Simulation summary

We ran DFT (r2SCAN) on BaCa2Zn2 (space group Cmmm) and found that its density of states within about 0.2 eV of the Fermi energy is 0.873 states/eV per atom, its G_Hill is 11.86 GPa, its Young's modulus (Voigt–Reuss–Hill average) is 30.12 GPa, its νH is 0.270, its longitudinal sound velocity vl (polycrystalline) is 3.306 km s⁻¹ and its transverse acoustic velocity vT in polycrystalline form is 1.855 km s⁻¹.